Simulation summary

## O vacancy with 2 added F atoms near the amorphous Al2O3/amorphous InGaZnO4 interface, 1.6 Å into the a-InGaZnO4 from interface 2
HSE06 results
remark: one site in one model; includes a wider rearrangement of the stack; a lower structure may be missing; its depth differs with its charge; not checked against measurements
binding energy (positive if bound) relative to 2 separate atoms of interstitial F 6.3 Å into the amorphous InGaZnO4 (Fermi level at the VBM of amorphous InGaZnO4): 1.33 eV
binding energy (positive if bound) relative to 2 separate atoms of interstitial F 6.3 Å into the amorphous InGaZnO4 (Fermi level at mid-gap of amorphous InGaZnO4): 1.33 eV